Crystal & Case & Method & Remark & Result \\
\hline
free pair of neutral neon and indium atoms & head-on approach along the lowest potential curve found, at the stated c.m. energy & scalar-relativistic MP2 & not checked against measurements & minimum approach distance at an energy of 1000 eV 0.4958 Å; minimum approach distance at an energy of 3000 eV 0.3259 Å \\
free pair of neutral chlorine and rhodium atoms & head-on approach along the lowest potential curve found, at the stated c.m. energy & scalar-relativistic PBE0 & not checked against measurements & minimum approach distance at an energy of 1 eV 1.669 Å; minimum approach distance at an energy of 3 eV 1.599 Å; minimum approach distance at an energy of 10 eV 1.450 Å; minimum approach distance at an energy of 30 eV 1.252 Å; minimum approach distance at an energy of 100 eV 1.008 Å; minimum approach distance at an energy of 300 eV 0.793 Å \\
free pair of neutral titanium and palladium atoms & head-on approach along the lowest potential curve found, at the stated c.m. energy & scalar-relativistic Hartree-Fock & not checked against measurements & minimum approach distance at an energy of 1000 eV 0.596 Å; minimum approach distance at an energy of 3000 eV 0.4102 Å \\
an isolated pair of neutral Ne and As atoms & lowest electronic state found, head-on collision, by centre-of-mass energy & scalar-relativistic CCSD(T) & not checked against measurements & minimum approach distance at an energy of 1000 eV 0.4351 Å; minimum approach distance at an energy of 3000 eV 0.2854 Å \\
free pair of neutral chlorine and gallium atoms & head-on approach along the lowest potential curve found, at the stated c.m. energy & scalar-relativistic Hartree-Fock & not checked against measurements & minimum approach distance at an energy of 1 eV 1.657 Å; minimum approach distance at an energy of 3 eV 1.588 Å; minimum approach distance at an energy of 10 eV 1.438 Å; minimum approach distance at an energy of 30 eV 1.230 Å; minimum approach distance at an energy of 100 eV 0.948 Å; minimum approach distance at an energy of 300 eV 0.711 Å \\
free pair of neutral barium and lead atoms & head-on approach along the lowest potential curve found, at the stated c.m. energy & scalar-relativistic PBE0 & not checked against measurements; lacks spin-orbit coupling, which matters here & minimum approach distance at an energy of 1 eV 2.412 Å; minimum approach distance at an energy of 3 eV 2.233 Å; minimum approach distance at an energy of 10 eV 1.964 Å; minimum approach distance at an energy of 30 eV 1.673 Å; minimum approach distance at an energy of 100 eV 1.339 Å \\
free pair of neutral fluorine and selenium atoms & head-on approach along the lowest potential curve found, at the stated c.m. energy & scalar-relativistic CCSD(T) & not checked against measurements & minimum approach distance at an energy of 1000 eV 0.4245 Å; minimum approach distance at an energy of 3000 eV 0.2773 Å \\
an isolated pair of neutral Ti and As atoms & lowest electronic state found, head-on collision, by centre-of-mass energy & scalar-relativistic ωB97M-V & not checked against measurements & minimum approach distance at an energy of 1000 eV 0.535 Å; minimum approach distance at an energy of 3000 eV 0.3735 Å \\
free pair of neutral hydrogen and silicon atoms & head-on approach along the lowest potential curve found, at the stated c.m. energy & scalar-relativistic r²SCAN & not checked against measurements & minimum approach distance at an energy of 1000 eV 0.1094 Å \\
an isolated pair of neutral P and Te atoms & lowest electronic state found, head-on collision, by centre-of-mass energy & scalar-relativistic CCSD(T) & not checked against measurements & minimum approach distance at an energy of 1 eV 1.813 Å; minimum approach distance at an energy of 3 eV 1.740 Å; minimum approach distance at an energy of 10 eV 1.590 Å; minimum approach distance at an energy of 30 eV 1.377 Å; minimum approach distance at an energy of 100 eV 1.076 Å; minimum approach distance at an energy of 300 eV 0.814 Å \\
isolated neutral S–S atom pair & head-on approach along the lowest potential curve found, at the stated c.m. energy & scalar-relativistic Hartree-Fock & not checked against measurements & minimum approach distance at an energy of 1000 eV 0.4296 Å; minimum approach distance at an energy of 3000 eV 0.264 Å \\
free pair of neutral helium and palladium atoms & head-on approach along the lowest potential curve found, at the stated c.m. energy & scalar-relativistic MP2 & not checked against measurements & minimum approach distance at an energy of 1000 eV 0.2724 Å; minimum approach distance at an energy of 3000 eV 0.1534 Å \\